Simulation summary

cubic Mg3MnSe4 in P-43m by r2SCAN+rVV10 -> nearest neighbours (Mn–Se) 2.54 Å, nearest neighbours (Mg–Se) 2.56 Å
Y3CSe2 in Immm by DFT-r2SCAN -> nearest neighbours (Y–C) 2.51 Å, nearest neighbours (Y–Se) 2.83 Å
trigonal SrGaSiH in P3m1 by DFT-r2SCAN -> nearest neighbours (Ga–H) 1.74 Å, nearest neighbours (Ga–Si) 2.46 Å, nearest neighbours (Sr–H) 2.46 Å
hexagonal Sr3TaN3 in P63/m by DFT-r2SCAN -> nearest neighbours (Ta–N) 1.94 Å, nearest neighbours (Sr–N) 2.58 Å
hexagonal LaRh2Ga9 in P6/mmm by DFT-r2SCAN -> nearest neighbours (Rh–Ga) 2.34 Å, nearest neighbours (La–Ga) 3.41 Å
rhombohedral RbK2UF6 in R3 by r2SCAN+U -> nearest neighbours (U–F) 2.33 Å, nearest neighbours (K–F) 2.59 Å, nearest neighbours (Rb–F) 2.76 Å
trigonal Mg2Mn2Ta2O9 in P-3c1 by r2SCAN+U -> nearest neighbours (Ta–O) 1.90 Å, nearest neighbours (Mg–O) 2.06 Å, nearest neighbours (Mn–O) 2.13 Å
orthorhombic CuCoF5 in Immm by r2SCAN+U -> nearest neighbours (Co–F) 1.77 Å, nearest neighbours (Cu–F) 1.79 Å
orthorhombic NbFeNiIr in Pmmm by DFT-r2SCAN -> nearest neighbours (Fe–Ir) 2.66 Å, nearest neighbours (Nb–Ni) 2.66 Å
tetragonal Ti2ZnAl in P4/mmm by DFT-r2SCAN -> nearest neighbours (Ti–Ti) 2.76 Å, nearest neighbours (Zn–Al) 2.76 Å
monoclinic AuAsTe in Cm by r2SCAN+rVV10 -> nearest neighbours (Au–As) 2.55 Å, nearest neighbours (As–Te) 2.63 Å
orthorhombic sodium carbide in Immm by DFT-r2SCAN -> nearest neighbours (C–C) 1.25 Å, nearest neighbours (Na–C) 2.59 Å